Within r2SCAN+rVV10, the reaction N-H* + Ru(C6H6)(chd) → N-Ru(C6H6)(chd·H)* (Ru(C6H6)(chd) = (benzene)(1,3-cyclohexadiene)ruthenium) at a full inhibitor layer of acetylacetone (enol) (bound by Hacac + NH2* → C5H7O2* + NH3; 3.4 per nm²), less one molecule per cell, on amorphous Si3N4 with 4.3 NH2 and 4.3 NH per nm² (1.16 nm² cell) (remark: a spectator ligand has slipped on or left its metal; an unconfirmed saddle; one patch of a glass that a learned potential made; the slab has a lower form) is found to have a Bader charge of the reacting N atom at the transition state of -1.56 e, a Bader charge of the reacting H atom at the transition state of 0.11 e, a Bader charge of the reacting Ru atom at the transition state of 0.60 e and a Bader charge of the reacting C atom at the transition state of -0.09 e.